Simulation summary

We ran r2SCAN on ScNbB3 (space group Cmcm) and found that its surface energy of the most stable facet and termination in the B-rich limit is 1.09 J/m2 and its work function Φ for the most stable facet and termination at the B-rich limit is 2.96 eV.

When α-MnMoO4 (space group C2/m) is calculated with r2SCANh, the maximum magnetic moment on an individual atom is 4.15 μB, the spontaneous magnetization is 0.00 T and the magnetic energy difference ΔE = E_other − E_FM (lowest-energy other order) is -8 meV per magnetic atom.

We ran r2SCAN on a (01-15)-oriented surface of Fe6Ga (space group R-3m) and found that its surface energy per unit area is 2.23 J/m2.

When SmMo6Se4S4 (space group P1) is calculated with r2SCAN, the enthalpy of formation is -0.96 eV atom⁻¹.

When Y2HgO4 (space group C2/m) is calculated with r2SCAN, the density is 7.08 g cm⁻³, the decomposition energy ΔE_d (compound minus competing phases) is -16 meV/atom and the cohesive energy E_c is 5.76 eV atom⁻¹.

We ran r2SCAN, against HSE06's band edges on Cu at the Ga position in Ga2SiS (space group I-42d) and found that its E_A − E_V is 0.98 eV and its depth ΔE of the deepest defect level from the closer of E_c and E_v is 0.98 eV.

When a (201)-oriented surface of Sr2Zn2In (space group C2/c) is calculated with r2SCAN, the surface energy per unit area is 0.70 J/m2.

We ran r2SCAN on MgPd (space group P4/mmm) and found that its enthalpy of formation is -0.72 eV atom⁻¹.

We ran r2SCAN+rVV10 on CaMn2F6 (space group P42/mnm) and found that its shear modulus μ is 26 GPa and its modulus of elasticity in tension is 70 GPa.

We ran HSE06 on KSbO3 (space group R-3) and found that its calculated minimum direct band gap is 4.91 eV, its calculated band gap with SOC is 4.70 eV, its density is 4.49 g cm⁻³ and its decomposition energy ΔE_d (compound minus competing phases) is -82 meV/atom.

We ran r2SCAN on Mo40B24S (space group P422) (non-spin-polarized) and found that its density is 8.97 g cm⁻³, its cohesive energy E_c is 6.12 eV atom⁻¹ and its electronic density of states at the Fermi level N(E_F) is 0.512 per eV per atom.

When a (11-26)-oriented surface of iron orthosilicate (Fe2SiO4) (space group R3m) is calculated with r2SCAN (remark: may be polar), the surface energy per unit area is 1.41 J/m2.